Crystal; Symmetry; Case; Method; Calculated Eg [eV]
HfNiSi3 (010) surface; Cmmm, No. 65; thickness t = 10.1 Å; DFT-LDA; 0.00